Calculated properties

We ran DFT (PBEsol) on normal spinel Mg2TiO4 (under an applied pressure of 7.5 GPa) and found that its volume is 10.1 Å³/atom.
We ran DFT (PBEsol) on Ag2AuNbO4 (space group P-6m2) and found that its heat of formation is -0.92 eV/atom.
When a freestanding sheet of InTe (ε_biax = -2% in plane) is calculated with PBE0@PBE, the calculated E_g^dir is 3.068 eV.
When SnC5 (space group P3m1) is calculated with DFT (r2SCAN), the heat of formation is 1.18 eV/atom.
We ran GFN1-xTB (tight binding) on Ga2InN3 (space group P-3m1) (+2% strain along the [11-20] axis, no transverse cell relaxation) and found that its strain energy is 2.986 meV/atom and its uniaxial stress (+ tensile, − compressive) is 3.868 GPa.
We ran DFT (LDA) on W3MoS6Se2 (space group Imm2) (-2% biaxial strain parallel to (010)) and found that its calculated E_g^dir is 1.144 eV.
When WSiC2 (space group Pm) is calculated with PET-MAD-S 1.6 (machine-learned potential), the shear modulus (VRH average) is 90.43 GPa, the Young's modulus (Voigt–Reuss–Hill average) is 240.5 GPa, the Poisson's ratio ν_H in the Hill approximation is 0.330, the longitudinal acoustic velocity (polycrystalline average) is 6.483 km/s, the transverse sound velocity v_t of the polycrystalline aggregate is 3.266 km/s and the Θ_D (elastic) is 482.3 K.
We ran PET-MAD-S 1.6+D3(BJ) (machine-learned potential) on W2MoS5Se (space group Cm) (+2% uniaxial strain along [010]) and found that its volume is 18.5 Å³/atom.